Cu (111), bare, reaction Hf(NMe2)4 → Hf(NMe2)3* + NMe2* (Hf(NMe2)4 = tetrakis(dimethylamido)hafnium) at a full inhibitor layer of thiophene (bound by thiophene → C4H3S* + ½ H2; 4.7 per nm²), less one molecule per cell,, surface cell area 1.48 nm² by r2SCAN+rVV10 (remark: a surface atom is drawn up, over an unknown barrier; an unconfirmed saddle; the inhibitors move aside, over an unknown barrier) → reacting Hf···N separation at the transition state 3.12 Å, reacting Hf···Cu separation at the transition state 2.79 Å, reacting N···Cu separation at the transition state 1.95 Å
bare Ru(0001), reaction Hf(NMe2)4 → Hf(NMe2)3* + NMe2* (Hf(NMe2)4 = tetrakis(dimethylamido)hafnium) at a full inhibitor layer of 1,2,4-triazole (bound by triazole → C2H3N3*; 3.8 per nm²), less one molecule per cell,, 1.57 nm² cell by r2SCAN+rVV10 (remark: the inhibitors move aside, over an unknown barrier) → reacting Hf···N separation at the transition state 3.06 Å, reacting N···Ru separation at the transition state 2.02 Å
W (110), bare, reaction HfCp(NMe2)3 → Hf(C5H5)(NMe2)2* + NMe2* (HfCp(NMe2)3 = (cyclopentadienyl)tris(dimethylamido)hafnium) at a full inhibitor layer of isopropanol (bound by iPrOH → C3H7O* + ½ H2; 4.0 per nm²), less one molecule per cell,, surface cell area 1.48 nm² by r2SCAN+rVV10 (remark: an unconfirmed saddle; the inhibitors move aside, over an unknown barrier) → reacting Hf···N separation at the transition state 3.21 Å, reacting N···W separation at the transition state 2.21 Å
bare C54-TiSi2(001), reaction Hf(NMe2)4 → Hf(NMe2)3* + NMe2* (Hf(NMe2)4 = tetrakis(dimethylamido)hafnium) at a full inhibitor layer of pyridine (bound by pyridine → C5H4N* + H*; 3.8 per nm²), less one molecule per cell,, 1.57 nm² cell by r2SCAN+rVV10 (remark: an unconfirmed saddle; the inhibitors move aside, over an unknown barrier; the slab has a lower form) → reacting Hf···N separation at the transition state 2.67 Å, reacting N···Ti separation at the transition state 2.23 Å
amorphous Si₃N₄ with surface densities of 4.3 NH₂ and 4.3 NH per nm², reaction [C2H2N3]* + HfCp(NMe2)3 → NMe2* + [C2H2N3]Hf(C5H5)(NMe2)2 (HfCp(NMe2)3 = (cyclopentadienyl)tris(dimethylamido)hafnium) at a full inhibitor layer of 1,2,4-triazole (bound by triazole + NH2* → C2H2N3* + NH3; 3.4 per nm²), less one molecule per cell,, surface cell area 1.16 nm² by r2SCAN+rVV10 (remark: one patch of a glass that a learned potential made; the slab has a lower form) → shorter forming-or-breaking Hf-N distance at the TS 2.57 Å, longer of the two Hf-N distances involved in the reaction at the transition state 2.93 Å, shorter forming-or-breaking N-Si distance at the TS 1.91 Å, longer of the two N-Si distances involved in the reaction at the transition state 2.47 Å